First-principles data

orthorhombic Al2PtCu (space group Cmmm) | N12 | DOS within ~0.2 eV of E_F 0.237 states/eV per atom
BaZnGa (space group P-6m2) | DFT-HSE06 | DOS within ~0.2 eV of E_F 0.747 states/eV per atom | mean carrier speed at the Fermi energy 4.328 10⁵ m/s | Hill-averaged shear modulus G_H 11.64 GPa | Young's modulus (Voigt–Reuss–Hill average) 31.16 GPa | elastic stiffness coefficient c11 48.06 GPa | elastic stiffness coefficient c12 31.85 GPa
tetragonal Au2HfSr (space group P4/mmm), on the lattice of SrHfPd2 | DFT (LDA) | DOS within ~0.2 eV of E_F 0.756 states/eV per atom
tetragonal Cu2MgCa3 (space group P4/mmm), -1% biaxial strain in the (100) plane | BEEF-vdW | DOS within ~0.2 eV of E_F 0.863 states/eV per atom | E_strained − E_unstrained 0.693 meV/atom | mean in-plane stress (negative in compression) -0.492 GPa
rhombohedral Al3NiW2 (space group R-3m), on the lattice of Ta2NiAl3 | r2SCAN+rVV10 | DOS within ~0.2 eV of E_F 0.421 states/eV per atom
cubic InRh2Cd (space group Fm-3m) | DFT-HSE06 | DOS within ~0.2 eV of E_F 0.295 states/eV per atom | mean carrier speed at the Fermi energy 7.463 10⁵ m/s
orthorhombic Sc3As2S (space group Immm), -3% biaxial strain in the (100) plane | DFT (LDA) (remark: doubtful: the average over energy may be far from the value at the Fermi level itself, and can even change the other way) | DOS within ~0.2 eV of E_F 0.286 states/eV per atom
tetragonal Sn2ZnLaSi (space group I4mm) | DFT-r2SCAN | DOS within ~0.2 eV of E_F 0.341 states/eV per atom | intraband plasma frequency ω_p (isotropic average) 5.691 eV | ħω_p,ab 6.795 eV | unscreened plasma frequency along c 2.197 eV | orientationally averaged ρλ figure of merit 14.66 10⁻¹⁶ Ω m² | ρλ perpendicular to the c-axis 10.44 10⁻¹⁶ Ω m²
hexagonal aluminum diboride (space group P6/mmm), +0.5% uniaxial strain along [0001] | OFR2 | DOS within ~0.2 eV of E_F 0.126 states/eV per atom | E_strained − E_unstrained 0.247 meV/atom | tension-positive uniaxial stress 1.780 GPa
body-centered cubic tantalum, +1% uniaxial strain along [001] | DFT-r2SCAN | DOS within ~0.2 eV of E_F 1.280 states/eV per atom | mean carrier speed at the Fermi energy 6.117 10⁵ m/s | intraband plasma frequency ω_p (isotropic average) 8.829 eV | ħω_p,ab 8.883 eV | unscreened plasma frequency along c 8.721 eV | orientationally averaged ρλ figure of merit 4.349 10⁻¹⁶ Ω m² [observed: unstrained Ta (Im-3m): plasma energy 6.2 eV]
tetragonal tantalum monoxide (space group P4/nmm), on the lattice of VO | DFT-PBEsol | DOS within ~0.2 eV of E_F 0.364 states/eV per atom | mean carrier speed at the Fermi energy 6.858 10⁵ m/s
HfNb5 (space group Cmmm), at 7.5 GPa | BEEF-vdW | DOS within ~0.2 eV of E_F 1.451 states/eV per atom